{"formula": "CNC(CH2)NC on CH/Ru(0001) at a precoverage of 7.9 CH/nm²", "case": "simulation cell of 1.02 nm² in the surface plane", "xc": "RPBE//rev-vdW-DF2", "remark": "the same calculation in rev-vdW-DF2 missed its lab check on clean surfaces; the layer rearranges into a lower form than its reference; the layer has a lower arrangement that the search missed", "ΔE_f (vs. CH4(g), NH3(g), H2(g)) [eV]": 8.24, "change in adsorbate binding energy from the clean surface (positive = weakened, negative = strengthened) [eV]": 0.83}
{"formula": "w-AlN with 25% B on the cation sublattice, ordered as complete columns parallel to c", "case": "Al36B12N48 cell at its equilibrium lattice parameters", "xc": "r2SCAN+rVV10", "static dielectric tensor component ε_11 = ε_22 at constant strain (3 ∥ c)": 8.88, "static dielectric constant along c at fixed strain": 9.87}
{"formula": "cross-layer V_Se–Cl_Se complex in freestanding single-layer 2H-WSe2", "xc": "HSE", "remark": "a lower bound, as the guest's own compounds aren't counted; not checked against measurements", "neutral-state formation energy, W-rich, relative to Cl2 gas for Cl [eV]": 1.71, "neutral-state formation energy, Se-rich, relative to Cl2 gas for Cl [eV]": 3.66}
{"formula": "gaseous Zr(OH)⁺", "case": "triplet, cation of: hydroxozirconium", "xc": "PBE0-D3(BJ)//ωB97X-D3(BJ)", "remark": "the singlet is spin-contaminated, so the true gap is probably about twice this", "electronic energy of the singlet state with respect to the triplet state [eV]": 0.24}
{"formula": "amorphous indium gallium zinc oxide with an atomic ratio of In:Ga:Zn = 3:2:1", "case": "O atom (bonded to 2 In and 1 Ga at 1.84 to 2.28 Å), melt-quench model no. 1, without defects", "xc": "HSE06 on r2SCAN geometries", "remark": "such values missed their lab check; a learned potential made the glass", "¹⁷O C_Q [MHz]": 5.39}
{"formula": "the reaction Rh(CH2CHCH2)3* → Rh(CH2CHCH2)2(CH2CHCH)* + H* on Rh(111) precovered with 5.1 H per nm²", "case": "1.57 nm² cell", "xc": "RPBE//rev-vdW-DF2", "transition-state energy relative to that on the clean surface, both referenced to the gas phase [eV]": 0.05}
{"formula": "gas-phase NH2 elimination from SnH2(NH2)⁻ yielding SnH2⁻", "xc": "ωB97M-V//ωB97X-D3(BJ)", "remark": "not checked against measurements", "ΔE_diss(0 K) [eV]": 2.71}
{"formula": "missing oxygen atom in an amorphous InGaZnO4 network quenched at 3 K/ps", "case": "number of atoms: 168, sample index: 6", "xc": "HSE06 (relaxed in HSE06)", "remark": "a learned potential made the glass; not checked against measurements", "percolation threshold energy for long-range hopping above the most stable site, charge state +2 [eV]": 1.49}
{"formula": "OH-terminated amorphous SiO2 (4.1 OH nm⁻²)", "case": "reaction Ru(tmm)(CO)3 → Ru(tmm)(CO)2* + CO (Ru(tmm)(CO)3 = tricarbonyl(trimethylenemethane)ruthenium) at a full inhibitor layer of 1,3-dimethylimidazol-2-ylidene (bound by IMe + H* → C5H9N2*; 0.7 per nm²), 1.45 nm² surface unit cell, gas-phase pressure of 10 Pa", "xc": "transition-state theory on HSE06-D3(BJ)//r2SCAN+rVV10", "remark": "not checked against measurements; one patch of a glass that a learned potential made; the slab has a lower form; with estimated vibrations", "log10 of the rate coefficient for desorption of the gaseous product in s⁻¹ at 250 °C": 12.9}
{"formula": "Cd-doped zinc-blende ZnO (41.7% of cations replaced)", "case": "fully relaxed Zn28Cd20O48 supercell, one special quasi-random structure", "xc": "r²SCAN", "remark": "not checked against measurements", "ΔE relative to wurtzite [meV per formula unit]": 13.6}
{"formula": "OH-terminated amorphous Ta2O5 (4.7 OH nm⁻²)", "case": "reaction O-H* + Hf(NEtMe)4 → O-Hf(NEtMe)3* + HNEtMe (Hf(NEtMe)4 = tetrakis(ethylmethylamido)hafnium), 1.27 nm² surface unit cell, gas-phase pressure of 10 Pa", "xc": "transition-state theory on HSE06-D3(BJ)//r2SCAN+rVV10", "remark": "r2SCAN+rVV10 missed its lab check on sticking probabilities; an upper limit; crowded by its periodic images; no saddle was found; one patch of a glass that a learned potential made; the slab has a lower form", "log10(net TOF / s⁻¹) at 150 °C, without competing reactions": 4.1, "log10(net TOF / s⁻¹) at 250 °C, without competing reactions": 4.1, "log10(net TOF / s⁻¹) at 350 °C, without competing reactions": 4.0, "log10(net TOF / s⁻¹) at 450 °C, without competing reactions": 4.0}
{"formula": "the reaction SiClN(CH3)2* → N(CH3)2* + SiCl* on Si-terminated NbSi2(10-12)", "xc": "harmonic transition-state theory on rev-vdW-DF2", "remark": "this method missed its lab check on barriers", "log10 of the forward rate constant in s⁻¹ at 200 °C": 9.3, "log10 of the forward rate constant in s⁻¹ at 300 °C": 10.0, "log10 of the forward rate constant in s⁻¹ at 400 °C": 10.5, "lg(k_rev/s⁻¹) at 300 °C, site-normalised, unit coverages": 6.8}
{"formula": "CH3C(CH2)NH2* → CH2C(CH2)NH2* + H* on Cu(111)", "xc": "harmonic transition-state theory on r2SCAN+rVV10//rev-vdW-DF2", "remark": "the same calculation in rev-vdW-DF2 missed its lab check on barriers", "log10 of the forward rate constant in s⁻¹ at 200 °C": 2.8, "log10 of the forward rate constant in s⁻¹ at 300 °C": 4.4, "log10 of the forward rate constant in s⁻¹ at 400 °C": 5.6, "lg(k_rev/s⁻¹) at 300 °C, site-normalised, unit coverages": 5.8, "log10 of the reaction probability per gas-surface collision at 300 °C": -3.1}
{"formula": "amorphous In-Ga-Zn oxide (In:Ga:Zn = 1:4:1)", "case": "O atom (neighbours Ga at 1.88 Å (which has 4 O), Ga at 1.88 Å (4 O), In at 2.16 Å (5 O); 2.19 Å from the defect) at an O vacancy (charge +1; the missing O was bonded to 1 In and 2 Ga; nearest metals Ga at 1.8 Å, Ga at 1.9 Å, In at 2.2 Å, Ga at 3.0 Å and Ga at 3.2 Å)", "xc": "r²SCAN", "remark": "a learned potential made the glass; this form is never the stable one in HSE06", "site-projected s spin magnetisation (PAW sphere) [electrons]": 0.008, "n_p↑ − n_p↓ within the atomic PAW sphere [electrons]": 0.096}
{"formula": "amorphous indium gallium zinc oxide with an atomic ratio of In:Ga:Zn = 3:1:2", "case": "In atom (with a share of the trapped electrons; neighbours O at 2.14, 2.15, 2.19, 2.25 and 2.41 Å; nearest metal In at 2.85 Å; 1.7 Å from the defect) at an O vacancy (charge 0; the missing O was bonded to 2 In, 1 Ga and 1 Zn; nearest metals In at 1.5 Å, In at 1.7 Å, Ga at 2.3 Å, Zn at 2.9 Å and Ga at 3.4 Å)", "xc": "LAK on r2SCAN geometries", "remark": "such values missed their lab check, which had only other elements; a learned potential made the glass; includes a lasting rearrangement of the glass", "¹¹⁵In nuclear quadrupole coupling constant (C_Q) [MHz]": -134, "asymmetry parameter of the nuclear quadrupole interaction": 0.64}
{"formula": "O2 adsorbate on Al-terminated γ-TiAl (110)", "xc": "optB88-vdW//rev-vdW-DF2", "remark": "the same calculation in rev-vdW-DF2 missed its lab check on binding energies; a stray imaginary mode, so a lower structure may lie near; some starts fell apart, so it may be short-lived", "Gibbs adsorption energy within the harmonic approximation at 200 °C and 10 Pa [eV]": -1.05, "Gibbs adsorption energy within the harmonic approximation at 300 °C and 10 Pa [eV]": -0.82, "Gibbs adsorption energy within the harmonic approximation at 400 °C and 10 Pa [eV]": -0.60}
{"formula": "gaseous CH2⁻", "case": "doublet, anion of: methylene", "xc": "ωB97X-D3(BJ)", "harmonic frequency ω_1 (of 3 modes, lowest first) [cm^-1]": 1308, "harmonic frequency ω_2 (of 3 modes, lowest first) [cm^-1]": 2770, "harmonic frequency ω_3 (of 3 modes, lowest first) [cm^-1]": 2829}
{"formula": "Si•(Si₂O) dangling bond near the SiO2/Si0.75Ge0.25(001) interface with the Si0.75Ge0.25 held to the Si in-plane lattice", "case": "0.7 Å into the Si0.75Ge0.25 from interface 2, total charge +1, reaction: Si-H → bare Si + H in a nearby bond", "xc": "r2SCAN + transition-state theory with a kT/h prefactor", "remark": "one path at one site in one model; the same calculation in HSE06 missed its lab check", "log10 of the ZPE-corrected reverse rate constant in s⁻¹ at 125 °C": 4.5, "log10 of the ZPE-corrected reverse rate constant in s⁻¹ at 400 °C": 8.2}
{"formula": "Al–Cl bond scission in Al(Me-amd)Cl2* yielding Al(Me-amd)Cl* + Cl* on the Al/Rh termination of RhAl(110)", "case": "Me-amd: N,N'-dimethylacetamidinate", "xc": "harmonic transition-state theory on RPBE//rev-vdW-DF2", "log10 of the forward rate constant in s⁻¹ at 200 °C": 12.6, "log10 of the forward rate constant in s⁻¹ at 300 °C": 12.7, "log10 of the forward rate constant in s⁻¹ at 400 °C": 12.8, "lg(k_rev/s⁻¹) at 300 °C, site-normalised, unit coverages": 7.7, "log10 of the reaction probability per gas-surface collision at 300 °C": -9.2}
{"formula": "wz-GaN:Zn,Mo with 12.5% Zn and 4.17% Mo as percentages of all cation sites", "case": "σ = 0, monodomain, single SQS configuration, Ga40Zn6Mo2N48", "xc": "r2SCAN+rVV10", "remark": "not checked against measurements", "piezoelectric tensor element e33 [C/m²]": 0.82, "piezoelectric tensor element e31 [C/m²]": -0.42, "piezoelectric tensor element e15 [C/m²]": -0.25, "effective e31 of a clamped film [C/m²]": -0.65}
{"formula": "gas-phase reaction MoO2Cl2 → MoOCl2 + O", "xc": "ωB97M-V//PBE0-D3(BJ)", "remark": "not checked against measurements; unsure, as CCSD(T) disagrees", "reaction enthalpy Δ_rH at T = 298 K [kJ mol⁻¹]": 561.7}
{"formula": "P-doped Si3Ge (P-4m2, 2.08% of Si sites substituted, 7.5×10²⁰ cm⁻³)", "case": "ordered alloy, periodic array of neutral dopants, site beside 4 Si, at the undoped r2SCAN lattice, site symmetry -42m, no spin-orbit coupling", "xc": "r²SCAN", "remark": "not checked against measurements; another form is close in energy, and other methods may prefer it; the sampled k-points may miss some valleys", "height of the Fermi level above the conduction band bottom [eV]": 0.361}
{"formula": "SiH2Br* → SiH2* + Br* on the Mo/Si-terminated (110) surface of tetragonal MoSi2", "xc": "r2SCAN+rVV10//rev-vdW-DF2", "remark": "the same calculation in rev-vdW-DF2 missed its lab check", "forward barrier E_a,fwd, referenced to the adsorbed reactant [eV]": 0.15}
{"formula": "gaseous MoF4(NH2)", "case": "name: amidotetrafluoromolybdenum", "xc": "binary-encounter-Bethe (BEB) theory on Hartree-Fock orbitals with an ωB97M-V threshold", "remark": "not checked against measurements; Hartree-Fock's electronic state may differ from DFT's", "total ionisation cross section σ_ion for 70 eV electrons [Å²]": 8.68, "total ionisation cross section σ_ion for 100 eV electrons [Å²]": 9.35, "total ionisation cross section σ_ion for 200 eV electrons [Å²]": 8.61, "total ionisation cross section σ_ion for 500 eV electrons [Å²]": 5.70, "total ionisation cross section σ_ion for 1000 eV electrons [Å²]": 3.63}